Simulation summary

alpha-Al$_{2}$O$_{3}$, Mg-Mg pair ($\mathrm{Mg_{Al}}$–$\mathrm{Mg_{Al}}$), charge -1, spin 1/2, about C1 symmetry, nucleus: O with 2 Al at 1.83 to 1.95 Å and 2 Mg at 2.02 to 2.29 Å, with the most spin; PBEsol on HSE06 geometries; isotropic ¹⁷O hyperfine coupling a -19.5 MHz; axial ¹⁷O hyperfine coupling b (A∥ = a + 2b) -75.7 MHz; quadrupole coupling eQVzz/h of ¹⁷O -7.99 MHz; net spin on the atom (in its Voronoi cell) 0.495 electrons
monoclinic HfO2 in P21/c, Ca on Hf's site next to a vacancy of O, charge +1, spin 1/2, on the O site with 3 Hf at a mean 2.08 Å, about C1 symmetry, nucleus: O with 3 Hf at 2.04 to 2.19 Å, 2.54 Å from the atom with the most spin; HSE06 (remark: this charge is never the stable one); isotropic ¹⁷O hyperfine coupling a -18.6 MHz; axial ¹⁷O hyperfine coupling b (A∥ = a + 2b) -15.8 MHz; quadrupole coupling eQVzz/h of ¹⁷O -1.79 MHz; field-gradient asymmetry η 0.87; net spin on the atom (in its Voronoi cell) 0.091 electrons; net s spin on the atom (in its PAW sphere) 0.003 electrons